Task: estimate the DFT-r2SCAN result for hexagonal C2InSnV4 (P-6m2, hexagonal).
Answer: field gradient Vzz (C) 0.19 ×10²¹ V/m² and field gradient's asymmetry (C) 0.08